Calculated properties

We ran a test of r²SCAN's magnetic order (no splitting calculated) on CuFeO$_3$SSr$_2$ (space group P4/nmm) and found that its HSE06 mean altermagnetic band splitting is 0.000 eV.

We ran a test of r²SCAN+rVV10's magnetic order (no splitting calculated) on the silver nickel fluoride AgNiF$_4$ (space group P2$_1$/c) and found that its HSE06 mean altermagnetic band splitting is 0.000 eV.

When CuFHO (space group P2$_1$2$_1$2$_1$) is calculated with a test of r²SCAN's magnetic order (no splitting calculated), the HSE06 mean altermagnetic band splitting is 0.000 eV.

When manganotapiolite (MnO$_6$Ta$_2$) is calculated with a test of r²SCAN+U's magnetic order (no splitting calculated), the HSE06 mean altermagnetic band splitting is 0.000 eV.

We ran a study of an altermagnet's splitting in HSE06 (with r²SCAN+rVV10's k-mesh correction) on Br$_2$Cl$_2$CsRe (space group C2/c) and found that its HSE06 mean altermagnetic band splitting is 0.045 eV.

We ran a test of r²SCAN+rVV10's magnetic order (no splitting calculated) on the lithium iron scandium sulfide LiFeScS$_3$ (space group Cmc2$_1$) and found that its HSE06 mean altermagnetic band splitting is 0.000 eV.

We ran a study of an altermagnet's splitting in HSE06 (with r²SCAN+rVV10's k-mesh correction) on MgMnTe2 (space group Pna21) and found that its HSE06 mean altermagnetic band splitting is 0.007 eV.

We ran HSE06 hybrid DFT on F$_4$Fe$_2$MnO$_2$ (space group Pnnm) (remark: from a coarse k-mesh) and found that its HSE06 mean altermagnetic band splitting is 0.001 eV.

When alpha-MnO$_2$ is calculated with a study of an altermagnet's splitting in HSE06 (with r²SCAN+U's k-mesh correction) (remark: from a coarse k-mesh), the HSE06 mean altermagnetic band splitting is 0.077 eV.

We ran a study of an altermagnet's splitting in HSE06 (with r²SCAN+U's k-mesh correction) on F$_7$HMo$_2$ (space group I4$_1$md) and found that its HSE06 mean altermagnetic band splitting is 0.054 eV.

When the lithium vanadium fluoride LiV$_2$F$_5$ (space group I4$_1$/amd) is calculated with a study of an altermagnet's splitting in HSE06 (with r²SCAN+U's k-mesh correction), the HSE06 mean altermagnetic band splitting is 0.028 eV.

When ε-FeHO$_2$ (space group Pmn2$_1$) is calculated with a study of an altermagnet's splitting in HSE06 (with r²SCAN+rVV10's k-mesh correction) (remark: from a coarse k-mesh), the HSE06 mean altermagnetic band splitting is 0.108 eV.

When FeSbO4 (space group P21/c) is calculated with a test of r²SCAN+U's magnetic order (no splitting calculated), the HSE06 mean altermagnetic band splitting is 0.000 eV.

We ran a test of r²SCAN's magnetic order (no splitting calculated) on the copper tin fluoride CuSnF$_6$ (space group P$\bar{1}$) and found that its HSE06 mean altermagnetic band splitting is 0.000 eV.

When CsCuCrF6 (space group Imma) is calculated with a test of r²SCAN+rVV10's magnetic order (no splitting calculated), the HSE06 mean altermagnetic band splitting is 0.000 eV.

We ran a study of an altermagnet's splitting in HSE06 (with r²SCAN's k-mesh correction) on the cesium beryllium cobalt selenide Cs$_2$BeCo$_2$Se$_4$ (space group P4$_2$/nnm) (remark: from a coarse k-mesh) and found that its HSE06 mean altermagnetic band splitting is 0.126 eV.

We ran a study of an altermagnet's splitting in HSE06 (with r²SCAN+U+rVV10's k-mesh correction) on Co$_2$O$_5$S (space group I4$_1$/amd) and found that its HSE06 mean altermagnetic band splitting is 0.054 eV.

When BaRuO2N (space group Imma) is calculated with a test of r²SCAN's magnetic order (no splitting calculated), the HSE06 mean altermagnetic band splitting is 0.000 eV.

When Br$_3$F$_3$Ti$_2$ (space group Amm2) is calculated with a test of r²SCAN+rVV10's magnetic order (no splitting calculated), the HSE06 mean altermagnetic band splitting is 0.000 eV.

When the magnesium molybdenum oxide MgMo$_2$O$_4$ (space group Fd$\bar{3}$m) is calculated with a test of r²SCAN+U's magnetic order (no splitting calculated), the HSE06 mean altermagnetic band splitting is 0.000 eV.

When Cu2O(SO4) (space group Fddd) is calculated with a study of an altermagnet's splitting in HSE06 (with r²SCAN's k-mesh correction), the HSE06 mean altermagnetic band splitting is 0.078 eV.

We ran a study of an altermagnet's splitting in HSE06 (with r²SCAN's k-mesh correction) on the barium manganese ruthenium hydride BaMnRuH$_6$ (space group Fdd2) and found that its HSE06 mean altermagnetic band splitting is 0.060 eV.

We ran a study of an altermagnet's splitting in HSE06 (with r²SCAN+rVV10's k-mesh correction) on the cesium beryllium manganese telluride Cs$_2$BeMn$_2$Te$_4$ (space group P4$_2$/nnm) (remark: from a coarse k-mesh) and found that its HSE06 mean altermagnetic band splitting is 0.079 eV.

We ran a test of r²SCAN+U's magnetic order (no splitting calculated) on the titanium oxide Ti$_4$O$_5$ (space group I4/m) and found that its HSE06 mean altermagnetic band splitting is 0.000 eV.

We ran a study of an altermagnet's splitting in HSE06 (with r²SCAN+U's k-mesh correction) on the sodium calcium chromium oxide NaCaCr$_2$O$_6$ (space group Pc) (remark: from a coarse k-mesh) and found that its HSE06 mean altermagnetic band splitting is 0.007 eV.

We ran a study of an altermagnet's splitting in HSE06 (with r²SCAN's k-mesh correction) on the sodium lithium osmium oxide NaLiOs$_2$O$_6$ (space group Pc) and found that its HSE06 mean altermagnetic band splitting is 0.052 eV.

When hematite (Fe$_2$O$_3$) is calculated with a study of an altermagnet's splitting in HSE06 (with r²SCAN+U+rVV10's k-mesh correction), the HSE06 mean altermagnetic band splitting is 0.075 eV.

When the potassium copper vanadium fluoride KCuVF$_7$ (space group C2/c) is calculated with a study of an altermagnet's splitting in HSE06 (with r²SCAN+U's k-mesh correction), the HSE06 mean altermagnetic band splitting is 0.066 eV.

We ran a study of an altermagnet's splitting in HSE06 (with r²SCAN's k-mesh correction) on the lutetium ruthenium oxide LuRuO$_4$ (space group P2$_1$/c) (remark: from a coarse k-mesh) and found that its HSE06 mean altermagnetic band splitting is 0.036 eV.

When MnH2 (space group P42/mnm) is calculated with a test of r²SCAN's magnetic order (no splitting calculated), the HSE06 mean altermagnetic band splitting is 0.000 eV.

When AgBa$_4$Cu$_2$InO$_8$ (space group I4/mmm) is calculated with a study of an altermagnet's splitting in HSE06 (with r²SCAN's k-mesh correction) (remark: from a coarse k-mesh), the HSE06 mean altermagnetic band splitting is 0.053 eV.

When FFeH$_2$O$_2$ (space group C2) is calculated with HSE06 hybrid DFT, the HSE06 mean altermagnetic band splitting is 0.071 eV.